crystal  symmetry  theory  result
SrBa<sub>2</sub>Cl<sub>6</sub>  I4/mmm, no. 139  r2SCAN+rVV10  density 3.44 g/cm³; energy above competing phases 25 meV/atom; cohesive energy 4.56 eV/atom
ordered Sr<sub>0.5</sub>Ca<sub>0.5</sub>O<sub>2</sub>  P2/c, no. 13  HSE06  net moment 0.00 μB per atom